gallium hafnium fluoride GaHfF5 (space group C2/c, no. 15) / HSE / calculated Eg (direct) 5.25 eV / calculated Eg^SOC 5.20 eV / calculated minimum direct band gap with spin-orbit coupling 5.23 eV
CuClF2 (space group P-1) / HSE / calculated Eg (direct) 3.01 eV